DFT results

bixbyite In2O3 (space group Ia-3, #206), Ga-vacancy pair (Ga_In–v_In), charge -3, on the In site with 6 O at 2.18 Å and the In site with 6 O at 2.13 to 2.23 Å, atom: In with 6 O at 2.08 to 2.31 Å, 3.3 Å from the defect; DFT-r2SCAN; ground-state Bader charge of In 1.93 e; shift in the QTAIM atomic charge of In from its value in the defect-free crystal -0.01 e